gas-phase dissociative ionization e⁻ + HfMeF3 → HfMeF2⁺ + F + 2 e⁻ | ωB97M-V//ωB97X-D3(BJ) (remark: not checked against measurements) | thermochemical threshold E_th(0 K): 14.39 eV
the gas-phase ion-pair formation e⁻ + GeH2(iBu) → GeH2⁻ + iBu⁺ (rearranged) + e⁻ | r2SCAN-D4//ωB97X-D3(BJ) (remark: not checked against measurements) | thermochemical threshold E_th(0 K): 7.25 eV
gas-phase dissociative ionization e⁻ + Ru(allyl)(cod) → Ru(cod) + allyl⁺ + 2 e⁻, cod: 1,5-cyclooctadiene | r2SCAN-D4//ωB97X-D3(BJ) (remark: not checked against measurements) | thermochemical threshold E_th(0 K): 11.05 eV
gas-phase ion-pair formation e⁻ + CuH(dmap) → Cu(dmap)⁺ + H⁻ + e⁻, dmap: 1-dimethylamino-2-propoxo | PBE0-D3(BJ)//ωB97X-D3(BJ) (remark: not checked against measurements) | thermochemical threshold E_th(0 K): 8.61 eV